aqueous [Sn(C10H12N2O8)]²⁻, roughly trigonal prismatic, singlet, ligand bound by 2 amine N and 4 carboxyl O; ligand, in any protonation state: ethylenediaminetetraacetate by ωB97M-V/SMD//B3LYP-D4 with no outer waters → min. Wiberg BO for Sn–O(carboxyl) 0.19, largest Wiberg bond index between Sn and a carboxyl O of the ligand 0.28, WBI(Sn–N_amine) 0.31
neutral complex [Sn(C2H3O2)2(OH)2(H2O)2] in water, octahedral, singlet, ligand bound by 2 carboxyl O; ligand, in any protonation state: acetate by ωB97M-V/SMD//B3LYP-D4 with no outer waters → min. Wiberg BO for Sn–O(carboxyl) 0.42, largest Wiberg bond index between Sn and a carboxyl O of the ligand 0.44, minimum tin–hydroxide Wiberg bond index 0.63, greatest Wiberg bond index from Sn to a hydroxido ligand 0.64, Wiberg bond index (WBI) of the Sn–water bond 0.35